Computed values

CsLiCa₂Re₂O₁₀ in P4/nmm, tetragonal
functional: DFT (r2SCAN)
calculated electronic band gap: 2.16 eV

KTi12Sn2Bi4Sb8 in P6/mmm
functional: r2SCAN+rVV10
calculated electronic band gap: 0.00 eV

Mg2CrO5 in C2/m
functional: hybrid DFT (HSE06)
calculated electronic band gap: 3.23 eV

Y7Sc4AlN12 in P3m1
functional: r2SCANh
calculated electronic band gap: 1.46 eV